| compound | symmetry | system | method | volume [Å³ per atom] |
|---|---|---|---|---|
| CdTaNi2 intermetallic | No. 123 | - | HSE06 | 15.0 |
| CrCo3 intermetallic | No. 194 | - | MACE-MPA-0 (machine-learned potential) | 10.7 |
| scheelite-type BaWO4 | - | starting from the I41/a structure | PBEsol | 16.4 |
| Cu2CdGeSe2Te2 | C2 | -2.4% biaxial strain in the (010) plane | GAM | 27.8 |